First-principles data

According to LDA, fcc copper has a DOS within ~0.4 eV of E$_F$ of 0.318 states/eV per atom.
According to PBEsol, Ta$_2$ZnSi (Pmmm) has a DOS within ~0.4 eV of E$_F$ of 0.448 states/eV per atom.
According to r²SCAN, YAuSn (P63mc) has a DOS within ~0.4 eV of E$_F$ of 0.210 states/eV per atom.
At the r²SCAN level, a neutral tantalum vacancy defect in TaWSSe$_3$ (P3m1) (24-atom cell) shows a DOS within ~0.4 eV of E$_F$ of 0.281 states/eV per atom.